Compound & System & Theory & Remark & QCC C_Q for In-115 [MHz] & Asymmetry parameter η of the electric field gradient tensor \\
\hline
InGaZnO4 in the amorphous state & In atom (with a share of the trapped electrons; neighbours O at 2.08, 2.21, 2.29 and 2.58 Å; nearest metal Ga at 2.59 Å; 3.55 Å from the defect) at interstitial H (charge -1; as a hydroxyl; nearest metals Zn at 2.4 Å, Zn at 2.5 Å, Ga at 2.5 Å, Ga at 2.5 Å and In at 2.8 Å) & LAK on r2SCAN geometries & such values missed their lab check, which had only other elements; a learned potential made the glass; metals trap two of the electrons, and in HSE06 such forms are almost never as stable as charge +1 & -488 & 0.57 \\